Task: estimate the r²SCAN, of the electrons alone, at long wavelengths result for Al2TeS4 (P42/mnm).
Answer: refractive index anisotropy (Δn) 0.422 and refractive index 2.541

Task: estimate the r²SCAN, of the electrons alone, at long wavelengths result for CsYZnTe₃ (Cmcm).
Answer: refractive index anisotropy (Δn) 0.409 and refractive index 2.464

Task: estimate the r²SCAN, of the electrons alone, at long wavelengths result for Pb₅Bi₂O₄F₈ (I4/mmm).
Answer: refractive index anisotropy (Δn) 0.127 and refractive index 2.073

Task: estimate the r²SCAN, of the electrons alone, at long wavelengths result for NaAlSe₂ (I4/mcm).
Answer: refractive index anisotropy (Δn) 0.191 and refractive index 2.254